AgPt6Rh (P4/mmm, No. 123) | DFT-r2SCAN (remark: metallic, and in good metals electrons carry most of the heat) | K/G 3.02 | longitudinal wave velocity 4.27 km s⁻¹ | transverse sound velocity 2.05 km s⁻¹ | mean acoustic wave velocity 2.30 km s⁻¹ | Debye temperature (ΘD) 276 K | minimal lattice thermal conductivity (k_min) 0.75 W/mK